DFT results

[PET-MAD-S 1.6 (machine-learned potential)] Ga2AlAs2Sb in Imm2: GH = 36.01 GPa, Young's modulus (Voigt–Reuss–Hill average) = 90.03 GPa
[DFT (PBE)] ZrMoN2 in P-6m2, -1% [1-100] uniaxial strain: lattice parameter along the a axis = 2.984 angstrom, length of lattice vector c = 5.673 angstrom, ρ = 8.120 g cm⁻³, average nearest-neighbor distance = 2.189 angstrom, shortest center-to-vertex distance in the N coordination polyhedron = 2.147 angstrom, first-shell N bond distance (max.) = 2.572 angstrom